Sc3SrTe6 (C2/m, No. 12) by DFT (PBEsol) -> E_f -1.24 eV atom⁻¹
TiVC2 (P-3m1) by r2SCAN meta-GGA -> G-modulus 215 GPa, Young's modulus (Y) 518 GPa
Ni2In2O7 (Fd-3m), temperature: 300, grain: 50 by r²SCAN+U -> largest principal value of the r2SCAN+U BTE lattice thermal conductivity tensor at room temperature 7.41 W/m-K, average κL at room temperature without isotope scattering (r2SCAN+U, phonon BTE) 7.44 W/m-K, four-phonon contribution to the total scattering rate of heat-carrying phonons at room temperature (BTE, r2SCAN+U) 12.7 %, MFP above which phonons contribute half of κL at room temperature from the Boltzmann transport equation with r²SCAN+U 55.5 nm, κL along a at room temperature (BTE, r2SCAN+U) 7.41 W/m-K, κ_lat,b (300 K, BTE, r²SCAN+U) 7.41 W/m-K
Hg2GeSiP4 (I-4), (110) surface by r2SCAN meta-GGA -> surface energy σ 0.83 J/m^2